First-principles data

Task: estimate the HSE06 result for a (010)-oriented surface of BaSnS2 (space group P21/c) (outermost layer BaS, subsurface Sn, from the bulk band edges).
Answer: ionization energy 4.08 eV

Q: What does HSE06 give for a (100)-oriented surface of half-Heusler yttrium platinum antimonide (outermost layer half a plane of Pt, subsurface YSb, from the bulk band edges)?
A: The ionization energy is 3.89 eV.